crystal	space group	functional	lowest optical phonon frequency at Γ (imaginary shown as negative) [cm-1]
RhFe5	C2/m	r²SCAN	149.1